First-principles data

Within PBEsol, MoNiSi2 (P4/mmm) is found to have a V/N of 12.4 Å³ per atom. InGa5N6 (R3, No. 146) ((11-20) biaxial strain, ε = -0.8%) was studied in rev-vdW-DF2, where its electron band mass equals 0.12 mₑ.